DFT results

When orthorhombic Ti₃TaC₃ [Cmcm, #63] is calculated with r²SCAN, the formation energy is -0.90 eV per atom.